Computed values

* VSi2 [P6222, no. 180], one B atom captured by the Si monovacancy, B coordinated by 5 Si and 5 V: r2SCAN closest B-Si contact 2.32 Å, closest B-V contact 2.44 Å, off-center displacement of B from the vacancy at the nearest ideal Si site 0.00 Å